Simulation summary

When interstitial Cu at the Σ19 (331)[1-10] symmetric tilt grain boundary in diamond-cubic Si (most stable site, charge +1, one solute atom per 0.97 nm²) is calculated with DFT (r2SCAN) (remark: no finite-size charge correction), the solute-to-nearest-Si distance for the Cu solute is 2.46 angstrom, the QTAIM charge of the Cu solute is 0.20 e and the Voronoi volume of the Cu solute is 19.9 Å³.